Computed values

Q: What does rev-vdW-DF2 give for Al(CH3)3 on NiAl(110) (Al/Ni termination) precovered by 1-dimethylamino-2-propoxide at 1.2 per nm² (1.64 nm² cell, dmap: 1-dimethylamino-2-propoxide) (remark: the layer rearranges into a lower form than its reference; the search may have missed a lower arrangement of the layer)?
A: The nearest surface Ni distance from adsorbate Al is 2.77 Å, the shortest bond between an Al atom of the adsorbate and an Al atom of the surface is 3.03 Å and the longest intra-adsorbate Al-C bond length is 2.03 Å.